Computed values

IrAl (Pm-3m), O migration by the interstitial mechanism, under 1 bar of O2, as if the solution stayed dilute and no compound formed by r2SCAN + harmonic transition-state theory (remark: not checked against measurements; the real crystal is probably full of vacancies, unlike this ideal one) -> log10 permeability in atoms/(m·s) at 100 °C -0.1, log10 permeability in atoms/(m·s) at 400 °C 7.8, log10 permeability in atoms/(m·s) at 800 °C 11.6
TiN (titanium nitride) (Fm3̄m, no. 225), migration of the B interstitial, in 1 bar B₂H₆ + 1 bar H₂, dilute limit assumed, compound phases excluded by PBEsol + harmonic transition-state theory on rescaled r2SCAN geometries and vibrations (remark: not checked against measurements) -> log10 permeability in atoms/(m·s) at 100 °C -51.9, log10 permeability in atoms/(m·s) at 400 °C -16.4, log10 permeability in atoms/(m·s) at 800 °C 0.1
TiSi₂ (titanium disilicide) (Fddd, no. 70), migration of the Cl interstitial, in its equilibrium configuration Cl kicks out a host Si and occupies its site, along the fastest diffusion direction [001] (a shortest, c longest), HCl and H₂ partial pressures of 1 bar each, assuming a dilute solution and no compound formation by r2SCAN + harmonic transition-state theory (remark: not checked against measurements) -> log10 permeability in atoms/(m·s) at 100 °C -59.4, log10 permeability in atoms/(m·s) at 400 °C -25.5, log10 permeability in atoms/(m·s) at 800 °C -9.7
MoN (molybdenum mononitride) (Pnma, no. 62), migration of the H interstitial, tunneling neglected, along the fastest direction [010], p(H₂) = 1 bar, assuming a dilute solution and no compound formation by r2SCAN+rVV10 + harmonic transition-state theory on rescaled r2SCAN geometries and vibrations (remark: not checked against measurements; the defect's cell may have distorted, which slightly raises its energy) -> log10 permeability in atoms/(m·s) at 100 °C -15.7, log10 permeability in atoms/(m·s) at 400 °C 0.0, log10 permeability in atoms/(m·s) at 800 °C 7.2
CuAl2 (I4/mcm), Br migration by the interstitial mechanism, in the fastest direction, along [001], under 1 bar of Br2, as if the solution stayed dilute and no compound formed by r2SCAN+rVV10 + harmonic transition-state theory on rescaled r2SCAN geometries and vibrations (remark: not checked against measurements; the small cell strains the interstitial, raising its energy; the small cell strains the saddle, raising its energy; the whole cell distorts at a saddle, so it may depend much on the cell's size; one saddle of the network is mostly a move of host atoms, with an assumed prefactor; one hop wasn't confirmed by a DFT saddle, so a barrier may be higher) -> log10 permeability in atoms/(m·s) at 100 °C -32.8, log10 permeability in atoms/(m·s) at 400 °C -10.2, log10 permeability in atoms/(m·s) at 800 °C 0.3
TiC (Fm-3m), H migration by the interstitial mechanism, no tunneling, under 1 bar of H2, as if the solution stayed dilute and no compound formed by r2SCAN+rVV10 + harmonic transition-state theory on rescaled r2SCAN geometries and vibrations (remark: not checked against measurements) -> log10 permeability in atoms/(m·s) at 100 °C 0.1, log10 permeability in atoms/(m·s) at 400 °C 8.7, log10 permeability in atoms/(m·s) at 800 °C 12.8
Au (gold) (Fm3̄m, no. 225), migration of the O interstitial, at 1 bar O₂, assuming a dilute solution and no compound formation by r2SCAN + harmonic transition-state theory (remark: this method missed its lab check on diffusivities) -> log10 permeability in atoms/(m·s) at 100 °C -5.4, log10 permeability in atoms/(m·s) at 400 °C 5.2, log10 permeability in atoms/(m·s) at 800 °C 10.1
Ta₂N (ditantalum nitride) (P3̄1m, no. 162), migration of the O interstitial, fastest diffusion direction, in the (001) plane, p(H₂O) = p(H₂) = 1 bar, assuming a dilute solution and no compound formation by RPBE + harmonic transition-state theory on rescaled r2SCAN geometries and vibrations (remark: not checked against measurements) -> log10 permeability in atoms/(m·s) at 100 °C -10.8, log10 permeability in atoms/(m·s) at 400 °C 2.8, log10 permeability in atoms/(m·s) at 800 °C 9.3
Al₃Sc (scandium trialuminide) (Pm3̄m, no. 221), migration of the N interstitial, at 1 bar N₂, assuming a dilute solution and no compound formation by RPBE + harmonic transition-state theory on rescaled r2SCAN geometries and vibrations (remark: not checked against measurements) -> log10 permeability in atoms/(m·s) at 100 °C 7.0, log10 permeability in atoms/(m·s) at 400 °C 11.8, log10 permeability in atoms/(m·s) at 800 °C 14.2
AuAl₂ (purple plague) (Fm3̄m, no. 225), migration of the C interstitial, in 1 bar CH₄ + 1 bar H₂, dilute limit assumed, compound phases excluded by RPBE + harmonic transition-state theory on rescaled r2SCAN geometries and vibrations (remark: not checked against measurements) -> log10 permeability in atoms/(m·s) at 100 °C -37.7, log10 permeability in atoms/(m·s) at 400 °C -8.1, log10 permeability in atoms/(m·s) at 800 °C 5.9
TaC (tantalum carbide) (Fm3̄m, no. 225), migration of the F interstitial, at rest F takes a site of C and pushes that atom out, under 1 bar of F2, as if the solution stayed dilute and no compound formed by r2SCAN+rVV10 + harmonic transition-state theory on rescaled r2SCAN geometries and vibrations (remark: not checked against measurements; one saddle of the network is mostly a move of host atoms, with an assumed prefactor) -> log10 permeability in atoms/(m·s) at 100 °C -33.3, log10 permeability in atoms/(m·s) at 400 °C -10.5, log10 permeability in atoms/(m·s) at 800 °C 0.1
PtAl₂ (platinum dialuminide) (Fm3̄m, no. 225), migration of the H interstitial, tunneling neglected, 1 bar H₂, assuming a dilute solution and no compound formation by RPBE + harmonic transition-state theory on rescaled r2SCAN geometries and vibrations (remark: not checked against measurements; the saddle has a very soft mode, so its vibrations are rough) -> log10 permeability in atoms/(m·s) at 100 °C 6.3, log10 permeability in atoms/(m·s) at 400 °C 12.3, log10 permeability in atoms/(m·s) at 800 °C 15.2